DFT results

ordered Hf<sub>0.5</sub>Ti<sub>0.5</sub>Sn<sub>2</sub> (No. 97); DFT (r2SCAN) (remark: doubtful: the cell and its end members may not have kept one structure); mixing enthalpy with respect to I4/mcm HfSn<sub>2</sub> and I4/mcm TiSn<sub>2</sub>: 7.763 meV atom⁻¹